DFT results

- Y3Co2Ga9 (Immm): r²SCAN logarithmic derivative of the magnetic moment with respect to volume 2.48, hydrostatic bulk modulus 95.3 GPa
- FeAuZn6 (P4/mmm): r²SCAN logarithmic derivative of the magnetic moment with respect to volume 0.82, hydrostatic bulk modulus 116 GPa
- Sr2NiPt (R3m): r²SCAN+rVV10 logarithmic derivative of the magnetic moment with respect to volume 4.70, hydrostatic bulk modulus 29.0 GPa
- VWSe4 (P-6m2): r²SCAN+rVV10 logarithmic derivative of the magnetic moment with respect to volume 0.56, hydrostatic bulk modulus 36.4 GPa